Calculated properties

When interstitial oxygen adjacent to magnesium at the silicon position in 4H-carborundum in No. 186 (4H polytype, charge +1, spin 1/2, on the quasi-cubic site of Si, about C1 symmetry, nucleus: C with 3 Si at 1.86 to 1.87 Å and 1 Mg at 2.10 Å, with the most spin) is calculated with r²SCAN on HSE06 geometries (remark: in a test radical the isotropic part was over 25% off the all-electron value), the isotropic ¹³C hyperfine coupling constant is 77.8 MHz and the anisotropic ¹³C HFC A_aniso (A∥ = A_iso + 2A_aniso) is 48.1 MHz.

We ran PBEsol on HSE06 geometries on Ag on C's site in C in Fd-3m (charge -2, spin 1/2, about Cs symmetry, nucleus: C with 3 C at 1.47 to 1.49 Å and 1 Ag at 1.90 Å, 3.05 Å from the atom with the most spin, mean of 2 alike) and found that its isotropic ¹³C hyperfine coupling constant is 4.15 MHz, its anisotropic ¹³C HFC A_aniso (A∥ = A_iso + 2A_aniso) is 10.5 MHz and its spin density integrated over the atom's Voronoi cell is 0.083 electrons.

We ran r²SCAN on HSE06 geometries on interstitial hydrogen adjacent to carbon at the oxygen position in polar orthorhombic hafnium(IV) oxide in No. 29 (charge 0, spin 1/2, on the O site with 3 Hf at a mean 2.10 Å, about C1 symmetry, nucleus: C with 1 H at 1.10 Å and 3 Hf at 2.14 to 2.29 Å, part of the defect and with the most spin) (remark: this charge is never the stable one; the electron may be partly the host's own; in a test radical the isotropic part was over 25% off the all-electron value) and found that its isotropic ¹³C hyperfine coupling constant is 92.0 MHz and its anisotropic ¹³C HFC A_aniso (A∥ = A_iso + 2A_aniso) is 63.8 MHz.

We ran HSE06 on C on O's site next to Hf on Zr's site in monoclinic ZrO2 in P21/c (charge +3, spin 1/2, on the O site with 3 Zr at a mean 2.09 Å, about C1 symmetry, nucleus: C with 2 O at 1.38 to 1.39 Å, 2 Zr at 2.33 to 2.64 Å and 1 Hf at 2.46 Å, part of the defect and with the most spin) and found that its isotropic ¹³C hyperfine coupling constant is 89.7 MHz, its anisotropic ¹³C HFC A_aniso (A∥ = A_iso + 2A_aniso) is 56.8 MHz, its spin density integrated over the atom's Voronoi cell is 0.523 electrons, its integrated s spin density inside the atomic PAW sphere is 0.022 electrons and its PAW-sphere p spin population of the atom is 0.282 electrons.